compound & case & theory & remark & result \\
\hline
Si dangling bond with two C back-bonds and one N back-bond near the nitridated SiO$_2$/4H-SiC(11$\bar{2}$0) interface & 0.6 Å into the 4H-SiC from interface 1, total charge 0, reaction: Si-H + HCl → Si-Cl + H2 & r2SCAN+rVV10 & one path at one site in one model; not checked against measurements & initial-state energy E$_{IS}$ referenced to the isolated neutral passivated dangling bond and HCl(g) 1.03 eV; E$_{TS}$ − [E(neutral passivated site) + E(HCl, gas)] 1.63 eV; energy of the reaction end point, taking the isolated charge-neutral passivated site plus HCl(g) as zero -0.03 eV; reaction energy for infinitely separated reactants and products -0.85 eV \\
dangling bond on a silicon atom with two Si and one O nearest neighbors, in the vicinity of the interface of the Si(001)/SiO$_2$/HfO$_2$ stack & 0.6 Å into the Si from interface 1, the upper (001) face of Si against SiO2, total charge 0, reaction: Si-H + HCl → Si-Cl + H2 & r2SCAN meta-GGA & one path at one site in one model; not checked against measurements & initial-state energy E$_{IS}$ referenced to the isolated neutral passivated dangling bond and HCl(g) -0.71 eV; E$_{TS}$ − [E(neutral passivated site) + E(HCl, gas)] 1.89 eV; reaction energy for infinitely separated reactants and products -0.50 eV \\